First-principles data

Within HSE06, Zn substituting for Ag in Sc3AgIn2 (P-3m1) (1 in 6) is found to have a mean density of states in a window of roughly ±0.4 eV centred on EF of 0.526 states/eV per atom.